Calculated properties

* CuNi3 (Pm-3m, no. 221), at 8 GPa: LDA (VWN) (remark: doubtful) electronic density of states near the Fermi level (within about 0.2 eV) 1.290 states/eV per atom, near-EF spin polarization -37.27 %
* Hf2SnO6 (P-3m1, no. 164), in the unit cell of Hf2TiO6: GGA-PBE (remark: doubtful) me* 0.69 m₀
* AlB3N4 (Imm2, no. 44), at 2 GPa: PBE+D3(BJ) maximum first-shell bond length around nitrogen 1.565 Å, volume change -5.482 %
* NiI2, atomically thin sheet: SCAN (remark: not the ground state) maximum atom-resolved spin moment 1.390 Bohr magnetons
* NiSi2 (Fm-3m), -2.4% uniaxial strain along [001], other dimensions held: DFT-LDA avg. NN distance rNN 2.304 Å, min. Ni–1NN distance 2.304 Å, maximum first-shell bond length around nickel 2.304 Å
* GeVN2 (R-3m, no. 166): GGA-PBEsol mean atomic volume 10 Å3/atom
* CuMnSb (I-4m2, no. 119), uniaxial [001] strain of +1%: GGA-PBEsol mean atomic volume 18 Å3/atom
* WN (P63mc, no. 186), -1.2% isotropic strain within the (0001) plane: GGA-PBEsol (remark: without LO-TO splitting) highest phonon wavenumber at q = 0 (without LO–TO splitting) 737 cm-1
* CuAu-I Al0.5Ga0.5As, -1.5% isotropic strain within the (110) plane: HSE computed min. direct gap 1.739 eV
* WSiAs (P4/nmm, no. 129): GGA-PBEsol (remark: without LO-TO splitting) highest phonon wavenumber at q = 0 (without LO–TO splitting) 453 cm-1
* Ge2Ga2Te5 (P-3m1, no. 164), +1.6% equibiaxial strain in (0001), other strain components zero: rev-vdW-DF2 avg. NN distance rNN 2.864 Å, min. Ge–1NN distance 2.922 Å, maximum first-shell bond length around germanium 2.999 Å
* FeCoPdMn (Pmmm, no. 47): PET-OMat-S (machine-learned potential) formation energy per atom 0.0 eV per atom